{"formula": "Ti4SiBi2", "case": "(101) film, about 9 Å thick (on the ordered crystal's own axes), with Hf for the outermost Ti", "xc": "DFT-PBEsol", "mean distance to the nearest neighbour [Å]": 2.615, "height between the outermost atoms [Å]": 7.771, "distance from a replaced site to the nearest atom of the rest of the film [Å]": 2.571}
{"formula": "AgSeO3", "sg": "P21/m, no. 11", "case": "two-dimensional (2D) nanosheet, 1L nanosheet", "xc": "r2SCAN+D3(BJ)", "mean distance to the nearest neighbour [Å]": 1.795, "height between the outermost atoms [Å]": 4.844, "lattice constant a [Å]": 3.509, "lattice constant b [Å]": 5.398}
{"formula": "CsBC2F8", "sg": "P21/m, no. 11", "case": "(010) facet, 7.5-Å-thick slab", "xc": "DFT-HSE06", "mean distance to the nearest neighbour [Å]": 1.507, "distance between the film's outermost nuclei [Å]": 6.672, "shortest distance between two atoms [Å]": 1.348}
{"formula": "MnCoTe2", "sg": "P-4m2", "case": "sheet, 3 layers", "xc": "rVV10", "mean distance to the nearest neighbour [Å]": 2.585, "height between the outermost atoms [Å]": 16.38, "mean spacing of the layers [Å]": 6.417}
{"formula": "HgBi2", "sg": "P-3m1, no. 164", "case": "(10-10) facet, 11.7-Å-thick slab", "xc": "DFT-r2SCAN", "mean distance to the nearest neighbour [Å]": 2.982, "distance between the film's outermost nuclei [Å]": 9.945, "shortest distance between two atoms [Å]": 2.952}
{"formula": "KScSe2", "case": "film, in (11-20) orientation,, thickness ≈ 14 Å, indices referred to the ordered cell, Ag substituted for the outermost K", "xc": "DFT-PBEsol", "mean distance to the nearest neighbour [Å]": 2.737, "height between the outermost atoms [Å]": 11.76, "distance from a replaced site to the nearest atom of the rest of the film [Å]": 2.811}
{"formula": "BeZnS2", "sg": "I-42d, no. 122", "case": "(110) facet, 5.4-Å-thick slab", "xc": "DFT-HSE06", "mean distance to the nearest neighbour [Å]": 2.097, "distance between the film's outermost nuclei [Å]": 4.083, "shortest distance between two atoms [Å]": 2.004}
{"formula": "LiSnAs", "sg": "R-3m", "case": "(10-11) surface, 3.6 Å film", "xc": "DFT-PBEsol", "mean distance to the nearest neighbour [Å]": 2.580, "distance between the film's outermost nuclei [Å]": 2.067, "shortest distance between two atoms [Å]": 2.538}